A magnesium-on-aluminum substitution (Mg(Al)) in AlSnSbO₆ (P3̄1c) was studied in r2SCAN with HSE06 band edges (remark: further charges may be stable), where its ZPL energy for electron capture by the 0 charge state equals 2.29 eV, its Franck–Condon relaxation energy on electron trapping by the 0 charge state equals 1.07 eV, its average phonon energy ⟨ħω⟩ for electron trapping at a defect of charge 0 equals 56 meV, its Huang–Rhys factor S (lower bound, electron capture, q = 0) equals 19.2, its classical barrier for nonradiative electron capture in the 0 charge state equals 0.35 eV and its luminescence band maximum for radiative capture of an electron by the defect with charge 0 equals 1.22 eV.

Within r2SCAN with HSE06 band edges, Li on Sr's site in SrCa4O5 (C2/m) (remark: further charges may be stable) is found to have an emission FWHM at 300 K for electron capture in charge state 0 of 0.59 eV.

When Tl (P63/mmc) is measured, the work function is 3.7 eV (average over several experimental determinations). hcp thallium(101̄0) surface (outermost layer Tl, subsurface Tl) was studied in DFT-r2SCAN, where its WF equals 3.61 eV.

Within r2SCAN with HSE06 band edges, Ta vacancy in BaTa2O6 (P-31m) is found to have a number of unpaired electrons (q = +3) of 2, a number of unpaired electrons (q = +2) of 1, a number of unpaired electrons (q = +1) of 0.00, a number of unpaired electrons (q = 0) of 1, a number of unpaired electrons (q = -1) of 0.00 and a number of unpaired electrons (q = -2) of 1.

Within r2SCAN with HSE06 band edges, a lithium-on-copper substitution (Li(Cu)) in tetragonal copper(I) sulfide (under the most favorable growth conditions for the defect) is found to have a defect formation energy E^f for a mid-gap Fermi level of 0.33 eV.

Within r2SCAN with HSE06 band edges, interstitial S in α-YSF (P4/nmm) (in the growth that favours it most) (remark: further charges may be stable) is found to have a defect formation energy E^f for a mid-gap Fermi level of 3.78 eV.

Within r2SCAN with HSE06 band edges, a nitrogen-on-oxygen substitution (N(O)) in calcium acid pyrophosphate (C2/c) (site multiplicity 4, Wyckoff letter e, coordinates 0 0.53 0.25) is found to have a number of unpaired electrons (q = +3) of 0.00, a number of unpaired electrons (q = +2) of 1, a number of unpaired electrons (q = +1) of 0.00, a number of unpaired electrons (q = 0) of 1 and a number of unpaired electrons (q = -1) of 0.00.

Within DFT-HSE06, the random-alloy phase of Cu₂MgSiSeS₃ (Pmn2₁) is found to have a theoretical E_gap with SO coupling of 2.79 eV and a theoretical band gap bowing parameter of 0.14 eV.

An aluminum-on-silicon substitution (Al(Si)) in SrAg₂SiS₄ (I222) was studied in DFT-HSE06, where its E(-1/0) - E_VBM equals 0.04 eV and its E_CBM - E(-1/0) equals 1.67 eV.

chalcopyrite cadmium germanium arsenide(110) surface (I4̄2d) (outermost layer As, subsurface CdGe, from the bulk band edges) was studied in DFT-HSE06, where its electron affinity (EA) equals 4.58 eV.

Within r2SCAN with HSE06 band edges, Cl on S's site in Th2S5 (Pbcn) (site 4c at 0 0.75 0.25) (remark: further charges may be stable) is found to have an E(-1/+1) - E_VBM of 2.20 eV, an E_CBM - E(-1/+1) of 0.53 eV, an E(-3/-1) - E_VBM of 2.24 eV and an E_CBM - E(-3/-1) of 0.50 eV.

Within r2SCAN with HSE06 band edges, a chlorine-on-oxygen substitution (Cl(O)) in δ-strontium metasilicate (lattice site 2i, frac. coords [0.13, 0.6, 0.06]) is found to have a ZPL (h⁺ capture at q = -1) of 4.46 eV, an E_rel (h⁺ capture at q = -1) of 2.72 eV, an E_em (radiative h⁺ capture, initial charge -1) of 1.74 eV and a full width at half maximum of the emission band at 300 K for hole capture at charge -1 of 0.98 eV.